Simulation summary

1. clean Co(0001) surface, surface Co atom (bonded to H and 9 Co; level with the adsorbate-free surface's top heavy atom; one of 2 alike) beside the adsorbed product of the step NH3 → NH2* + H* (NH3 dissociates at a bond to H), surface coverage 1.19 nm⁻²: r2SCAN ΔSCF on r2SCAN+rVV10 geometries (remark: the product may have lower forms; about the mean of a spin-split line) binding energy offset of the cobalt 2p3/2 photoemission peak from the substrate's own peak -0.04 eV, initial-state component of the Co 2p3/2 binding energy shift with respect to the substrate line -0.07 eV, ΔBE_final(Co 2p3/2) vs. substrate peak 0.03 eV